Simulation summary

crystal  symmetry  case  theory  remark  result
ordered InSe0.5S0.5  -  atomically thin sheet, 2L, θ = 0°, S-over-hollow registry  HSE06@PBE  doubtful  ionization potential (IP) 6.1 eV
CuAgAlFeS4  P2  2 + 2 superlattice  DFT-LDA  not the ground state  density of states within about 0.4 eV of the Fermi energy 0.504 states/eV per atom; spin polarization near EF -12.16 %; maximum local spin moment 3.087 μB
ZrAuGa  P6_3/mmc  -  r²SCAN  -  density of states within about 0.4 eV of the Fermi energy 0.623 states/eV per atom; isotropic shear modulus μ (Hill approximation) 58.12 GPa; VRH-averaged elastic modulus E 152.6 GPa; C11 261.5 GPa; C12 98.54 GPa; C13 104.2 GPa
ordered NbIrSi0.5Ge0.5  P-6m2  -  DFT-LDA  -  formation enthalpy -0.7 eV per atom